Computed values

According to r2SCAN, CsLiCa2Re2O10 in Cmcm, #63 has an elongation ratio of the Wulff shape of 1 and a dominant facet family's share of the equilibrium crystal shape (ECS) area of 86 %.
According to r2SCAN, Co4Sc3Cr2V3O16 in P2, #3 has an incompressibility of 180 GPa.
At the HSE06 level, GeSi7 in Pmn21 shows a calculated VBM–CBM gap of 0.84 eV.
At the r2SCAN level, Sc3HfOs8 in P3m1 shows a net magnetic moment μ of 0.00 μB/atom.
According to HSE06, MgNiO2 in P4/mmm, #123 has a mean atomic volume of 9.2 Å^3/atom.
At the HSE06 level, ZnWO4 in P-43m, #215 shows a net magnetic moment μ of 0.00 μB/atom.
At the r2SCAN level, Hf4TaN5 (310) in I4/m, #87 shows a specific surface energy of 1.58 J/m^2.
According to r2SCAN, neutral Va_O in columbite CuNb2O6 has a M_tot(with vacancy) − M_tot(pristine) of 0.97 μ_B.
At the r2SCAN level, Y5TaWO12 (01-1) in P-1, #2 shows a specific surface energy of 1.05 J/m^2.
According to r2SCAN, ScGe2 in Fddd, #70 has a volumetric mass density of 5.76 g/cc, an E_hull (compound itself excluded from the hull) of 178 meV per atom, an atomization energy per atom of 4.35 eV per atom and an electronic DOS g(EF) of 0.65 per eV per atom.
At the r²SCAN+U level, Li2CrO4 (21-31) in R-3, #148 (no spin) shows a specific surface energy of 0.42 J/m^2.
At the r2SCAN level, YMnFeSi2 in I-4m2, #119 shows a mean atomic volume of 15.9 Å^3/atom.